DFT results

formula & symmetry & case & method & remark & result \\
\hline
Al$_3$In$_5$N$_4$P$_4$ & Cm, #8 & - & SevenNet-l3i5 (machine-learned potential) & - & incompressibility 85 GPa \\
D1a Ni$_4$W (001) & - & 7.1 Å thick film & DFT (PBE) & - & surface formation energy 2.68 J/m² \\
Al$_5$As$_2$P$_3$ (100) & Imm2, #44 & 3.9 Å thick film & DFT (PBEsol) & - & average nearest-neighbor distance 2.320 angstrom; slab thickness d between the centres of the outermost atoms 2.587 angstrom; min. internuclear distance 2.292 angstrom \\
indium monotelluride & P6$_3$/mmc, #194 & two-dimensional structure, layer count 3 & PBE+D2 & - & E$_{vac}$ − E$_{CBM}$ 4.23 eV \\
BaPbV2Se6 & P-6m2 & - & PW91 & - & density of states within about 0.4 eV of the Fermi energy 0.696 states/eV per atom; near-E$_F$ spin polarization 59.27 %; maximum atom-resolved spin moment 0.928 μ_B \\
S$_3$Sb$_4$Te$_3$ & - & neutral missing sulfur atom ($\mathrm{v_{S}}$) (3-fold site) in a sheet, 20 atoms per supercell & HSE06@PBE & - & calculated widest band gap in the vicinity of the Fermi level 0.545 eV; calculated E$_{LUMO}$ − E$_{HOMO}$ 0.545 eV \\
NiO$_3$Sb & R3, #146 & neutral missing antimony atom ($\mathrm{v_{Sb}}$) (site 1 of 2), 40 atoms per supercell & r2SCAN meta-GGA & - & mean outward displacement of first-shell atoms from the defect site 0.265 angstrom; maximum host-atom displacement 0.382 angstrom \\
YLuN2 & P4/mmm & (110) surface, 9.5 Å film & DFT (PBE) & doubtful: it includes the strain energy of another functional's geometry & surface formation energy 0.97 J/m² \\